Formula, Symmetry, Functional, Remark, Magnetic moment per atom [μB/atom]
Ni5Co2Si14, C2/m, r2SCAN meta-GGA, -, 0.00
Ti11Ge4Si, I422, r2SCAN meta-GGA, the magnetic order is undecided, 0.00
Sb3AsO6, P-1, r2SCAN+rVV10, -, 0.00
Sn5Au6, C2/c, r2SCAN meta-GGA, -, 0.00
La2TaVO8, Cm, r2SCAN meta-GGA, -, 0.00
Bi3SnSb6, R3m, r2SCAN+rVV10, -, 0.00
W2BiTlO8, C2/c, r2SCAN+rVV10, -, 0.00
AlNb2Sc2C3, P63/mmc, GGA-PBEsol, -, 0.00
BeMgLiBC2, Pmma, r2SCAN meta-GGA, -, 0.00
Al4GaFe7, P-3m1, r2SCAN meta-GGA, -, 1.39
SrPbAlGeO6, F-43m, r2SCAN+rVV10, the magnetic order is undecided, 0.05
AuAsI, P-1, r2SCAN+rVV10, -, 0.00
LiZnTaO4, Imma, r2SCANh, -, 0.00
GeSb2O5, Cmc21, r2SCANh, -, 0.00
Sn4Ag3Cu3Si6P12, C2, HSE06 hybrid DFT, -, 0.00
Bi3ScBa3, C2/m, r2SCAN meta-GGA, -, 0.00